compound, symmetry, case, method, remark, result
monoclinic HfO2, P21/c, "Nb on Hf's site next to a vacancy of O, on the O site with 3 Hf neighbours at a mean 2.08 Å, net spin 0 μB at charge +3 and 1 μB at charge +2", HISS, the pair isn't bound at some charges; such values missed their lab check, 0 K emission peak width (FWHM) for capture of a CBM electron by the +3 charge state 0.57 eV
silicon (Si), -, "Sb-vacancy complex, spin magnetic moments of 0 and 1 μB in charge states +1 and 0, respectively", HSE06, the spin is unsure; such values missed their lab check, 0 K emission peak width (FWHM) for capture of a CBM electron by the +1 charge state 0.12 eV